DFT results

Within r2SCAN, CdCuLiGeS4 [Pc, No. 7] is found to have a G of 23 GPa and a Young's modulus of 60 GPa.
TiZr3O [Pm-3m, No. 221] was studied in r2SCAN, where its G equals 74 GPa and its Young's modulus equals 190 GPa.
Mg13Hg4Al12 [I-43m] was studied in r2SCAN, where its G equals 26 GPa and its Young's modulus equals 67 GPa.
BiTe [P-3m1, No. 164] was studied in r²SCAN+D4, where its G equals 18 GPa and its Young's modulus equals 44 GPa.
Ni4NaK3Si4O14 [P312, No. 149] was studied in r²SCAN+U, where its G equals 73 GPa and its Young's modulus equals 187 GPa.
CaZrBi2 [P-3m1] was studied in r²SCAN+rVV10, where its G equals 30 GPa and its Young's modulus equals 77 GPa.
Within r2SCAN, Ti3Co4Al8 [Fm-3m] is found to have a G of 115 GPa and a Young's modulus of 278 GPa.
Within r2SCAN, V4Ba9Sb2O24 [P-3m1, No. 164] is found to have a G of 33 GPa and a Young's modulus of 87 GPa.
LaNi2Ga [Pmma] was studied in r2SCAN, where its G equals 38 GPa and its Young's modulus equals 98 GPa.
Within r²SCAN+U, SrCaCoP2O8 [P-1, No. 2] is found to have a G of 39 GPa and a Young's modulus of 102 GPa.
stannite Cu2HgGeTe4 [I-42m] was studied in r²SCAN+rVV10, where its G equals 22 GPa and its Young's modulus equals 59 GPa.
Al2PdOs3ZrHfBa [Pmmn, No. 59] was studied in PBEsol, where its G equals 42 GPa and its Young's modulus equals 102 GPa.
SrLa12Sn2TcO24 [R-3] was studied in r2SCAN, where its G equals 38 GPa and its Young's modulus equals 102 GPa.
MnZn5In11AlSn6Sb24 [P1] was studied in r²SCAN+rVV10, where its G equals 24 GPa and its Young's modulus equals 61 GPa.
Be2SmSi2 [I4/mmm, No. 139] was studied in r2SCAN, where its G equals 36 GPa and its Young's modulus equals 97 GPa.
Within r2SCAN, NbTaO5 [P21/m, No. 11] is found to have a G of 60 GPa and a Young's modulus of 163 GPa.
Li2MgGeSe4 [P21] was studied in r²SCAN+rVV10, where its G equals 14 GPa and its Young's modulus equals 38 GPa.
Re6Hf2Y [Cmcm, No. 63] was studied in r2SCAN, where its G equals 73 GPa and its Young's modulus equals 201 GPa.
Within r²SCAN+rVV10, Al3InS4 [P63/mmc, No. 194] is found to have a G of 19 GPa and a Young's modulus of 48 GPa.
VHf4Cr6MnO32 [Cm, No. 8] was studied in r²SCAN+rVV10, where its G equals 30 GPa and its Young's modulus equals 68 GPa.
Mo6ThSe8 [R-3, No. 148] was studied in r²SCAN+rVV10, where its G equals 53 GPa and its Young's modulus equals 134 GPa.
Within r²SCAN+rVV10, TlYZnS3 [Cmcm] is found to have a G of 16 GPa and a Young's modulus of 43 GPa.
K3NaS2O8 [P-3m1, No. 164] was studied in r2SCAN, where its G equals 23 GPa and its Young's modulus equals 58 GPa.
delafossite GaAgO2 [R-3m, No. 166] was studied in r2SCAN, where its G equals 48 GPa and its Young's modulus equals 132 GPa.
Within r2SCAN, MnFe2Si [Fm-3m, No. 225] is found to have a G of 138 GPa and a Young's modulus of 344 GPa.
LiMn2(PO4)2·2H2O [P1, No. 1] was studied in r²SCAN+U, where its G equals 35 GPa and its Young's modulus equals 89 GPa.
NbTaCd2O7 [Imma, No. 74] was studied in r2SCAN, where its G equals 90 GPa and its Young's modulus equals 229 GPa.
Within r2SCAN, Pt2Cu5PbO12 [Pn-3, No. 201] is found to have a G of 60 GPa and a Young's modulus of 162 GPa.
SnIrFe [F-43m, No. 216] was studied in r2SCAN, where its G equals 43 GPa and its Young's modulus equals 117 GPa.
Within r²SCAN+rVV10, PdHg2Rb2I8 [C2/m, No. 12] is found to have a G of 6 GPa and a Young's modulus of 16 GPa.
Within r2SCAN, BeZnSi2As4 [Pc] is found to have a G of 55 GPa and a Young's modulus of 134 GPa.
Within r²SCAN+rVV10, PtSbAs [Pca21, No. 29] is found to have a G of 84 GPa and a Young's modulus of 210 GPa.